Compound & System & Method & Remark & Average first-shell distance around bromine [Å] & Minimum nearest-neighbour distance of Br [Å] & Longest Br nearest-neighbor bond length [Å] & Magnitude of the Br off-centring from the lattice site [Å] & Mean NN distance d$_{NN}$ of the replaced atom (undoped host) [Å] \\
\hline
In$_{2}$O$_{3}$:Br (Ia-3, [Br] = 4.8×10²⁰ cm⁻³, 1.04% of O sites) & periodic array of neutral dopants, at the undoped r2SCAN lattice, site symmetry 1 & r2SCAN & not checked against measurements & 2.586 & 2.470 & 2.709 & 0.38 & 2.188 \\